SevenNet-l3i5+D3(BJ) (machine-learned potential) predicts that lanthanum disilicate (space group No. 12) has a minimum optical phonon frequency ω_min at the Γ point (imaginary modes negative) of 49.08 cm^-1.
MACE-MPA-0 (machine-learned potential) predicts that Nb1 O8 Ti1 W2 (space group No. 44) (remark: doubtful: it relaxed to a cell whose proportions differ from the given one's by over 8%) has a minimum optical phonon frequency ω_min at the Γ point (imaginary modes negative) of -58.68 cm^-1.